First-principles data

a Si vacancy near the interface of SiO2 on the polar faces of 4H-SiC (model 3), 5.8 Å into the 4H-SiC from interface 1, the Si face, (0001), of 4H-SiC against SiO2, at a site bonded to 4 C by HSE06 (remark: one site in one model; this method missed its lab check) → ε_vert(-1 → -2) − E_VBM of 4H-SiC 2.88 eV, reorganisation energy released in charge state -2 after vertical charge transition from -1 0.38 eV, ε_vert(-2 → -1) − E_VBM of 4H-SiC 2.13 eV, reorganisation energy released in charge state -1 after vertical charge transition from -2 0.37 eV, 1D configuration coordinate offset ΔQ, charge states -1/-2 1.0 amu^½ Å
wurtzite ZnO [P63mc], Cu on Zn's site next to Na on Zn's site, charge -1, spin 1/2, about Cs symmetry, nucleus: Na with 4 O at 2.18 to 2.22 Å, part of the defect, 3.11 Å from the atom with the most spin by PBEsol on HSE06 geometries → ²³Na nuclear quadrupole coupling constant -0.47 MHz, local spin population from Voronoi analysis 0.003 electrons